Simulation summary

formula  symmetry  case  functional  E_form [eV atom⁻¹]
orthorhombic CsBi  P2_12_12_1  -  r²SCAN+rVV10  -0.54
monoclinic MgScSbO5  P2_1/c  -  r²SCAN  -2.67
hexagonal SrRh5Ge3  P6_3/m  spin-unpolarized  r²SCAN  -0.66
orthorhombic MnSi2  Cmcm  -  r²SCAN  0.01
monoclinic AlMo2(BO3)3  C2/c  -  r²SCAN+U  -2.58
Zr2Co12P7  P-6  -  r²SCAN  -0.73
cubic RbAgF3  Pm-3m  -  r²SCAN  -2.08
orthorhombic Sn3VO5  Pmmn  -  r²SCAN+U+rVV10  -1.80
orthorhombic Ta2PtSn3  Cmcm  -  r²SCAN  -0.10
Ca4HfAs4  P-43n  -  r²SCAN  -1.30
cubic FePd6Ag  Fm-3m  -  r²SCAN  -0.06
CaTiAs2  R-3m  -  r²SCAN  -1.18
orthorhombic Cs4PtAu2  Pnma  -  r²SCAN  -0.26
orthorhombic RhSbS3  Pnma  -  r²SCAN  -0.49
monoclinic ZrSi2S6  P2_1/c  -  r²SCAN+rVV10  -1.09
rhombohedral Ni2Fe6O9(TeO3)2  R32  -  r²SCAN+U+rVV10  -1.49